Simulation summary

Crystal  Symmetry  Case  Theory  Result
Nb-terminated 211 MAX-type Nb₂AlC(0001) covered by Cr(110)  -  -  r²SCAN+rVV10  Young's contact angle 53 deg
Co₄Ni₇Rh  P1̄  -  r²SCAN with spin–orbit coupling  local orbital moment on Rh with [0.79 1 −0.71] as the spin quantisation axis 0.055 μ_B; local orbital moment on Rh with [−0.71 1 0.86] as the spin quantisation axis 0.054 μ_B
sulvanite (Cu₃VS₄)  -  -  HSE06 with spin–orbit coupling  Seebeck coefficient at zero doping and T = 900 K 771 μV K⁻¹
Cu2C2N3H2Br2  C2/c  -  r²SCAN shifted to the HSE06 gap  α at 589 nm (direct transitions only) 35 per μm; η_max of an ideal 0.5 μm thick solar cell (direct transitions only) 27.3 %
Cs₂IrH₄F₁₀  P2₁/c  -  DFT-r2SCAN  principal component of the electric field gradient at the iridium site -40.5 ×10²¹ V/m²; (V_xx − V_yy)/V_zz at the Ir site 0.27
CsErZnSe3  Cmcm  Mn on Zn's site, in the growth that favours it most  r²SCAN+rVV10 with HSE06 band edges  defect formation energy at mid-gap 0.02 eV
FeZn₂Al  I4/mmm  -  r²SCAN with spin–orbit coupling  orbital magnetic moment of iron with spins along c 0.042 μ_B; orbital magnetic moment of aluminum with spins along c -0.004 μ_B; orbital magnetic moment of iron with spins along the a axis 0.050 μ_B; orbital magnetic moment of aluminum with spins along the a axis -0.001 μ_B
stannite Ag₂CdSnS₄  -  -  GW (G0W0 from r²SCAN)  calculated VBM–CBM gap 1.50 eV